First-principles data

When Co5Pd (Amm2) ((001) in-plane biaxial strain of +3%, no out-of-plane cell relaxation) is calculated with AM05, the net spin moment is 1.48 μB per atom. When CaVOF4 (Fdd2) is calculated with r2SCAN, the net spin moment is 0.14 μB per atom. When Pb2RuMnO6 (I4/m) is calculated with r2SCAN, the net spin moment is 0.13 μB per atom. When Y2Co2AlAs (P4mm) is calculated with PBEsol, the net spin moment is 0.08 μB per atom. When FeCoB (Ima2) ((001) in-plane biaxial strain of +1.5%) is calculated with PBEsol, the net spin moment is 0.99 μB per atom. When Mg4InCrO7 (P63/mmc) is calculated with r2SCAN, the net spin moment is 0.23 μB per atom. When Er2CH2 (I-4m2) is calculated with PBEsol, the net spin moment is 1.16 μB per atom. In the lab, Fe (bct, I4/mmm) shows a saturation moment per atom of 2.2 μB (40 K, 0.8 nm film on MgO(001), Au capped, polarised neutron reflection). When Fe (iron) (I4/mmm) (+1.6% strain applied along the [100] axis) is calculated with PBE, the net spin moment is 0.00 μB per atom. When Zn2Mn2N (Cmmm) is calculated with PBE, the net spin moment is 0.00 μB per atom. Experimentally, MnPt3 (Pm-3m) has a saturation moment per atom of 1.03 μB (Cu3Au type, 77 K). We ran MS2 on L12 MnPt3 (Pm-3m) and found that its net spin moment is 1.08 μB per atom. We ran revTPSS on MnFe2Ni9 (Cmmm) and found that its net spin moment is 1.25 μB per atom. When La3RuAl2O9 (Cmmm) is calculated with LDA, the net spin moment is 0.00 μB per atom. When HgCo5F12 (Cmmm) is calculated with r2SCAN, the net spin moment is 0.83 μB per atom. When PtNi2 (Cmmm) is calculated with WC, the net spin moment is 0.50 μB per atom. We ran PBE on ordered CuSn0.5Ge0.5O3 (R3) and found that its net spin moment is 0.20 μB per atom. When MnFeNi (I4mm) ((001) in-plane biaxial strain of +0.75%) is calculated with PBEsol (remark: doubtful: the cells may be in different spin or electronic states, so their differences needn't come from the stated change), the net spin moment is 0.22 μB per atom. When CrAl2N3 (Pmmn) is calculated with r2SCAN (remark: not the ground state), the net spin moment is 0.50 μB per atom. When groutite (HMnO2) (starting from the orthorhombic Pnma phase) is calculated with PBE+U (remark: not the ground state), the net spin moment is 1.00 μB per atom. When Ni4N (Pm-3m) is calculated with r2SCAN, the net spin moment is 0.41 μB per atom. Measurements on unstrained EuO (rock-salt, Fm-3m) find a saturation moment per atom of 3.4 μB. When rock-salt europium(II) oxide (+1% strain applied along the [111] axis) is calculated with PBE+U, the net spin moment is 3.50 μB per atom. When Sr4Fe5P5 (Cmcm) is calculated with PBE, the net spin moment is 0.78 μB per atom. When Hf2VTiN4 (Cmmm) (in the unit cell of Hf2ZrTiN4) is calculated with PBEsol, the net spin moment is 0.13 μB per atom. When FeNiB2 (Amm2) ((001) in-plane biaxial strain of +1%) is calculated with PBE, the net spin moment is 0.25 μB per atom. When ZrCrO2 (P-6) is calculated with PBE, the net spin moment is 0.58 μB per atom.